DFT results

AlPO4·6H2O in P6_3mc, No. 186
functional: r²SCAN+rVV10
E_form: -1.5 eV per atom

Ir2BeSi in P4/mmm, No. 123
functional: r2SCAN
atomic volume: 12 Å^3/atom

Ba3FeO5 in I4/mcm, No. 140
functional: r2SCAN
E_form: -2.5 eV per atom

La3Au3Sb4 in I-43d, No. 220, compare: mixture
functional: RPBE against the same mixture
RPBE reaction energy for formation from the competing phases: -56 meV per atom

BaO2H2(O2) in P-1
functional: r2SCAN
bulk modulus: 52 GPa

ThFeNi2Pt2 in Cmmm
functional: PBE
atomic volume: 16 Å^3/atom

PbBiF5 in P4/nmm, No. 129
functional: r²SCAN+rVV10
magnetic moment per atom: 0.0 Bohr magnetons per atom

Rh5Sn3 in P6_3/mcm, No. 193
functional: PBE
E_form: -0.3 eV per atom

Heusler Co2NbAl in Fm-3m, No. 225
functional: PBE
atomic volume: 13 Å^3/atom

Ni2TaTe2 in Pnma, No. 62
functional: PBE
E_form: -0.3 eV per atom

RbPbCl3 in Cmcm
functional: HSE06
calculated direct band gap: 4.25 eV

Pr3Sm2Au4 in P6_3/mcm, No. 193
functional: r2SCAN
ρ_calc: 10.22 g cm⁻³
formation energy ΔE_cp relative to the most competing phases: 100 meV per atom
electronic density of states at the Fermi level N(E_F): 0.90 per eV per atom

PaSi3 in Pm-3m, No. 221
functional: r2SCAN
ρ_calc: 7.58 g cm⁻³
formation energy ΔE_cp relative to the most competing phases: 50 meV per atom
cohesive energy: 5.44 eV per atom
electronic density of states at the Fermi level N(E_F): 0.59 per eV per atom

YRh3In2 in P-3m1, No. 164, no spin
functional: r2SCAN
G: 62 GPa
E: 164 GPa

CeMn2Ga2C in P4/mmm, No. 123
functional: r2SCAN
E_form: -0.4 eV per atom

FeAuAl3 in P3m1, No. 156
functional: r2SCAN
ρ_calc: 7.07 g cm⁻³
formation energy ΔE_cp relative to the most competing phases: 103 meV per atom
cohesive energy: 4.05 eV per atom
electronic density of states at the Fermi level N(E_F): 0.35 per eV per atom